Computed values

Crystal & System & Functional & Remark & Log10 of the reaction probability per collision from the gas (300 °C, if the layer doesn't block it) \\
\hline
reaction Ti(N(CH3)2)3(Cp)* → Ti(N(CH3)2)3* + (Cp)* on Si-terminated C54-TiSi2(111) precovered with 13.2 H per nm² & 1.82 nm² cell & harmonic transition-state theory on optB88-vdW//rev-vdW-DF2 & the same calculation in rev-vdW-DF2 missed its lab check on clean surfaces' barriers; the surface itself rearranges; counts from the reactant's rearranged layer; the top may be too high, as its layer is in a higher form than the reactant's; the search may have missed a lower arrangement of the layer; may include a further rebuilding of the surface; may be too fast, as any rise to the separated fragments isn't counted & -12.6 \\